DFT results

SrMg3Si2 (C2/m), T = 600 K
functional: r2SCAN
remark: metallic, and in good metals electrons carry most of the heat; the lattice part leaves out scattering by electrons, so may be too high
a-axis lattice thermal conductivity: 1.2 W/mK
b-axis lattice thermal conductivity: 1.4 W/mK
κ_lat (c axis): 1.1 W/mK